Simulation summary

| Formula | System | Theory | Remark | Result |
|---|---|---|---|---|
| amorphous SiO2 with 4.1 OH per nm² | reaction O-H* + SiH(NMe2)3 → O-SiH(NMe2)2* + HNMe2 (SiH(NMe2)3 = tris(dimethylamino)silane) at a full inhibitor layer of (dimethylamino)trimethylsilane (bound by SiMe3(NMe2) + H* → SiC3H9* + C2H7N; 2.8 per nm²), 1.45 nm² cell, gas at 10 Pa | transition-state theory on optB88-vdW//r2SCAN+rVV10 | not checked against measurements; a higher saddle may lie on the way; an unconfirmed saddle; one patch of a glass that a learned potential made; the slab has a lower form; with estimated vibrations | Arrhenius activation energy Ea with the adsorbed state as initial state, T = 250 °C 2.21 eV; common logarithm of the forward reaction rate coefficient (per second, from the adsorbed state) at 250 °C -10.4; log10 of the reactive sticking coefficient at 250 °C -21.6 |
| clean ruthenium (0001) surface | reaction AlCl3 → AlCl2* + Cl* at a full inhibitor layer of aniline (bound by aniline → C6H6N* + ½ H2; 1.9 per nm²), 1.57 nm² cell, gas at 10 Pa | transition-state theory on optB88-vdW//r2SCAN+rVV10 | not checked against measurements; an unconfirmed saddle; with estimated vibrations | Arrhenius activation energy Ea with the adsorbed state as initial state, T = 250 °C 0.20 eV; common logarithm of the forward reaction rate coefficient (per second, from the adsorbed state) at 250 °C 11.2; log10 of the reverse rate constant in s⁻¹ at 250 °C 2.7; log10 of the reactive sticking coefficient at 250 °C 0.0 |